DFT results

With HSE06, we obtain for rhombohedral NiPd₂Ge₄ (R-3m) a calculated band gap of 0.00 eV.
With PBEsol, we obtain for a (110) film of ScNi (about 9 Å thick, with Pt for the outermost Ni) a calculated band gap of 0.00 eV.
Calculations on the (110) surface of HfTi2V2N5 (I4/mmm) (8.5 Å film) with WC yield a calculated band gap of 0.00 eV.
With optB88-vdW, we obtain for a film with its surfaces parallel to the (001) planes of ordered Sc₀.₆Ga₀.₄N (≈8-Å-thick layer, film plane {110} in the underlying cubic frame, outermost N exchanged for P) a calculated band gap of 0.00 eV.
With PBEsol, we obtain for orthorhombic Al₃W (Fmmm) a calculated band gap of 0.00 eV.
With HSE06, we obtain for the (11-20) surface of In3AlSb4 (P3m1) (9.1 Å film) a calculated band gap of 1.59 eV.
Calculations on a (100)-oriented tetragonal SnFr₂I₄ surface (I4/mmm) (film 12.3 angstroms in thickness) with r²SCAN yield a calculated band gap of 1.52 eV.
With vdW-DF3-opt1, we obtain for a (100) film of Pd2In3 (about 11 Å thick) a calculated band gap of 0.00 eV.
Calculations on orthorhombic ordered Al₀.₂₅In₀.₇₅N (Amm2) with M06-SX yield a calculated band gap of 1.61 eV.
With HSE06, we obtain for the (001) surface of Ta2NiSi2 (C2/m) (8.0 Å film) a calculated band gap of 0.00 eV.
Calculations on a (100)-oriented orthorhombic In₂Ti surface (Cmmm) (film 4.2 angstroms in thickness) with HSE06 yield a calculated band gap of 0.00 eV.
Calculations on a (010)-oriented orthorhombic ordered AlAs₀.₆Sb₀.₄ surface (Imm2) (film 10.4 angstroms in thickness) with PBEsol yield a calculated band gap of 0.44 eV.